First-principles data

Calculations on an F atom (in F6Mo; bonded to Mo; accepting an H bond from O; one of 4 alike) of reacted MoF6 (turned into F6MoO (with O from the slab, on Ga)) on GaN(0001) with 0.75 ML OH and 0.25 ML H2O together capping every top Ga atom (coverage 0.95 per nm²) with PBEsol ΔSCF on r2SCAN+rVV10 geometries (remark: not checked against measurements; the slab has an unscreened polarization field; the surface is metastable, as it has a lower form; other products may be lower) yield a F 1s binding energy minus that of F bonded to Mo in gaseous MoF6 of -3.27 eV.

With r2SCAN ΔSCF on r2SCAN+rVV10 geometries, we obtain for an F atom (bonded to Si of the surface; one of 2 alike) of reacted ClF3 (split into ClF (with no bond to the surface) and 2 × F (on Si)) on 4H-SiC(0001) surface with each topmost Si atom capped by one H atom (coverage 1.02 per nm²) (remark: not checked against measurements; other products may be lower) a F 1s core-level shift vs. the mean of the 3 F atoms bonded to Cl in gas-phase ClF3 of -2.34 eV, an initial-state contribution to the F 1s core-level shift relative to F bonded to Cl in gaseous ClF3, a mean over 3 such atoms of -1.36 eV and a ΔEFS(F 1s) relative to the mean over 3 F atoms bonded to Cl in gaseous ClF3 of -0.98 eV.

With HSE06 ΔSCF on r2SCAN+rVV10 geometries, we obtain for an F atom (bonded to Hf of the surface; accepting an H bond from O) of reacted XeF2 (split into Xe (with no bond to the surface) and 2 × F (on Hf)) on hydroxyl-covered monoclinic HfO2(001) with a bridging OH density of 7.6 × 10¹⁴ cm⁻² (coverage 0.95 per nm²) (remark: not checked against measurements; other products may be lower) a F 1s binding energy minus that of F bonded to Xe in gaseous XeF2 of -2.86 eV.

Calculations on an F atom (bonded to C; one of 5 alike) of intact adsorbed hexafluoroacetylacetone (enol) on bare hexagonal La2O3(0001) surface (coverage 0.83 per nm²) with PBEsol ΔSCF on r2SCAN+rVV10 geometries (remark: not checked against measurements; a little less sure, as it converged slowly) yield a core-level F 1s binding-energy shift (relative to F bonded to C in gaseous Hhfac, a weighted mean over 6 such atoms) of -1.82 eV.

With HSE06 ΔSCF on r2SCAN+rVV10 geometries, we obtain for an F atom (bonded to P; accepting 2 H bonds from O; one of 4 alike) of intact adsorbed PF5 on α-Al2O3 (0001) (hydroxylated, bridging OH: 15.3 nm⁻²) (coverage 0.73 per nm²) (remark: not checked against measurements; at best metastable, as a reacted form is lower; a bond of the surface opens) a F 1s core-level shift vs. the mean of the 5 F atoms bonded to P in gas-phase PF5 of -4.02 eV.

Calculations on an F atom (bonded to C; one of 6 alike) of intact adsorbed hexafluoroacetylacetone (enol) on distorted cubic TaN(100) without adsorbates (coverage 0.65 per nm²) with RPBE ΔSCF on r2SCAN+rVV10 geometries (remark: not checked against measurements; the thin slab distorts; the surface is metastable, as it has a lower form; the slab is probably too thin, so it may be 0.4 eV off) yield a core-level F 1s binding-energy shift (relative to F bonded to C in gaseous Hhfac, a mean over 6 such atoms, after adding the adsorbate-free surface's work function) of -2.82 eV.

Calculations on an F atom (bonded to Ta; F-Ta 1.88 Å; one of 4 alike) of intact adsorbed TaF5 on H-terminated Si(111) (one H per top-layer Si atom) (coverage 0.87 per nm²) with HSE06 ΔSCF on r2SCAN+rVV10 geometries (remark: not checked against measurements) yield a F 1s core-level shift vs. the mean of the 5 F atoms bonded to Ta in gas-phase TaF5 of -2.61 eV.

Calculations on F on O's site next to Y on Zr's site in HfZrO4 (Pc) (polar orthorhombic phase, Hf and Zr in alternate (001) planes, charge 0, on the O site with 2 Zr at 2.04 to 2.16 Å and 1 Hf at 2.13 Å, atom: F with 1 Hf at 2.17 Å, 1 Y at 2.20 Å, 1 Zr at 2.26 Å and 6 O at 2.41 to 2.79 Å, part of the defect) with HSE06 ΔSCF on r2SCAN geometries (remark: such values missed their lab check, which had only other elements) yield a F 1s core-level binding energy shift relative to substitutional F on the O site in charge state +1 of -0.14 eV.